First-principles data

compound & space group & case & theory & remark & binding energy E$_b$ (positive values indicate an attractive interaction) [eV] \\
\hline
Mo & Im-3m & Cl-F pair (Cl on Mo's site and F off-centre on a vacant Mo site), 108-site supercell, 2.41 Å apart, on lattice sites 2.73 Å apart, sharing no host neighbours, F beside 4 Mo & RPBE on rescaled r2SCAN geometries & the same calculation in r2SCAN missed its lab check on indium's pairs in Cu and Ag; may include binding to the vacancy beside F; the interaction reaches far, so further shells and periodic images may matter & 1.593 \\